monoclinic HfO2 [P21/c], Sc on Hf's site next to Zr on Hf's site, charge +1, spin 1, about C1 symmetry, nucleus: Sc with 7 O at 2.11 to 2.21 Å, part of the defect, 2.16 Å from the atom with the most spin
functional: DD-PBE0 on HSE06 geometries
Voronoi atomic spin population ρ: -0.015 electrons

4H-silicon carbide, S incorporated on the C sublattice complexed with vanadium incorporated on the Si sublattice, 4H polytype, charge 0, spin 3/2, on the quasi-cubic site of C and the quasi-cubic site of Si, about Cs symmetry, nucleus: Si with 4 C at 1.83 to 1.93 Å, 2.68 Å from the atom with the most spin
functional: r2SCAN on HSE06 geometries
Voronoi atomic spin population ρ: 0.035 electrons

silicon, Al at a substitutional site complexed with Au at a substitutional site (Al_Si–Au_Si), charge 0, spin 1, about C3v symmetry, nucleus: Si with 4 Si at 2.35 to 2.36 Å, 7.73 Å from the atom with the most spin, mean of 6 alike
functional: r2SCAN on HSE06 geometries
remark: the ground state is unsure
Voronoi atomic spin population ρ: 0.014 electrons